Simulation summary

With DFT-PBEsol, we obtain for a neutral Ru-on-Ir antisite in RuIr (space group P-6m2) (36-atom cell, Ir-rich) an E_form of -0.09 eV. Calculations on a neutral silicon-site vacancy (VSi) (site 2 of 3) in orthorhombic ordered W₀.₇₅Mo₀.₂₅Si₂ (space group Immm, No. 71) (36-atom cell, chemical potentials of the pure elements) with PET-OMAD-S (machine-learned potential) yield an E_form of 2.16 eV. With DFT-PBEsol, we obtain for a neutral silicon-site vacancy (VSi) (site 3 of 5) in monoclinic Si₅C₃ (space group Pm, No. 6) (32-atom supercell, Si-rich conditions) an E_form of -0.12 eV. Calculations on a neutral magnesium-site vacancy (VMg) in tetragonal MgNiH₂ (space group P4/mmm, No. 123) (biaxially strained by +1% in the (001) plane (ordered-cell indices), supercell of 32 atoms, chemical potentials of the pure elements) with DFT-PBEsol (remark: doubtful) yield an E_form of 1.31 eV.